First-principles data

At the DFT (PBEsol) level, a (110)-oriented Ba2PoMnO6 surface (Fm-3m) (11.6 Å film) (remark: not the ground state) shows an electron affinity of 3.89 eV. According to hybrid DFT (HSE06), a (10-10)-oriented AlIn2As3 surface (P63mc) (7.3 Å film) has an electron affinity of 3.75 eV.